Computed values

| crystal | case | theory | remark | quadrupole interaction constant C_Q of the ⁷¹Ga nucleus [MHz] | EFG tensor asymmetry |
|---|---|---|---|---|---|
| low-density amorphous structure of InGaZnO4 at 5.53 grams per cubic centimetre | Ga atom (neighbours O at 1.80, 1.81, 1.83 and 1.93 Å; nearest metal Ga at 2.85 Å; 1.8 Å from the defect) at an O vacancy (charge +2; the missing O was bonded to 2 Ga and 1 Zn; nearest metals Ga at 1.8 Å, Zn at 2.0 Å, Ga at 2.1 Å, Ga at 3.3 Å and Ga at 3.7 Å) | LAK on r²SCAN geometries | such values missed their lab check; a learned potential made the glass | 23.2 | 0.56 |